DFT results

TaW2Nb2 (I4/mmm) | DFT-LDA | atomic volume 16.5 Å³ per atom
As2MgSi (Pna21) | SevenNet-l3i5 (machine-learned potential) | isotropic shear modulus μ (Hill approximation) 19.55 GPa | E_Hill 52.69 GPa | Poisson's ratio from the Hill-averaged bulk and shear moduli 0.348 | polycrystalline longitudinal elastic wave velocity v_l 4.915 km/s | transverse wave speed c_T in a polycrystalline solid 2.376 km/s | Debye temperature from elastic wave velocities 274.7 K
ordered Mg0.5Zn0.5O (R-3m), -3% strain applied along the [0001] axis | DFT (PBEsol) | mean ε_trans 0.762 %
MnZnTe2 (R-3m), +2.4% uniaxial strain along [0001] | DFT (r2SCAN) | D(E) averaged from about 0.2 eV below to about 0.2 eV above E_F 0.443 states/eV per atom | average electron speed at the Fermi level 5.376 10⁵ m/s | spin polarization near the Fermi level 19.75 % | maximum atom-resolved spin moment 4.068 μB
MgNaSb (P4/nmm), (001) in-plane biaxial strain of -1.2% | MS2 | computed band-gap energy 1.14 eV
Si2VZr (Pmc21), keeping the ZrTiSi2 lattice | WC | D(E) averaged from about 0.2 eV below to about 0.2 eV above E_F 0.701 states/eV per atom
TaNb2MoCo8 (P-4m2) | DFT (PBE) | ΔH_f -0.10 eV atom⁻¹
LaO6RuSr2 (R-3), biaxially strained by +3% in the (11-20) plane, cell otherwise fixed | DFT (PBE) | magnetization M 0.30 μB per atom
willemite-II N4Si3 | vdW-DF | incompressibility 234 GPa; vs experimental value: N4Si3 (β, P63/m): bulk modulus = 234 GPa
WC3O8 (C2) | DFT (PBEsol) | atomic volume 9.2 Å³ per atom
Ba3HfO9Sn2 (P4/mmm) | SCAN | CBM effective mass 0.27 m_e
GeO8SiZn4 (I-4), uniaxial [001] strain of +1.5%, laterally clamped | DFT (PBEsol) | CBM effective mass 0.29 m_e
ordered Sb2Se0.75Te0.25 (P3m1), (0001) in-plane biaxial strain of -3.6% | DFT (PBE) | D(E) averaged from about 0.4 eV below to about 0.4 eV above E_F 0.414 states/eV per atom | strain energy per atom 16.97 meV per atom | mean in-plane normal stress in the tension-positive convention -2.622 GPa
MoSSe, two-dimensional (2D) nanosheet, +1% in-plane biaxial strain | DFT (PBE) (remark: without LO-TO splitting) | maximum zone-center phonon frequency (no LO-TO splitting) 424 1/cm
Si5Sn (Amm2) | DFT (PBE) (remark: without LO-TO splitting) | maximum zone-center phonon frequency (no LO-TO splitting) 485 1/cm
wurtzite InSb | DFT (PBE) | lowest Γ-point phonon frequency excluding acoustic modes (imaginary reported as negative) 29.79 1/cm
Hf2ZrCN2 (C2), Imm2 order | DFT (PBEsol) | D(E) averaged from about 0.4 eV below to about 0.4 eV above E_F 0.251 states/eV per atom
GaAl2BP4 (Pm) | DFT (PBE) | computed E_g (direct) 0.838 eV
O4SnSr3, two-dimensional (2D) nanosheet | hybrid DFT (HSE06) (remark: doubtful) | IP 3.47 eV
CdZnSeTe (R3m), +1.6% biaxial strain in the (0001) plane | PET-MAD-S 1.6 (machine-learned potential) | lowest Γ-point phonon frequency excluding acoustic modes (imaginary reported as negative) 40.35 1/cm
CaCuF6V (P-31c) | PBE+U | maximum atom-resolved spin moment 1.990 μB
MoPtSe3Te (P3m1) | HSE03 | computed band-gap energy 0.00 eV
NbP3TaW (Cm) | LAK | computed band-gap energy 0.00 eV
anatase O2Ti (I41/amd), (100) in-plane biaxial strain of -1% | Buckingham (force field) | lowest Γ-point phonon frequency excluding acoustic modes (imaginary reported as negative) 224.2 1/cm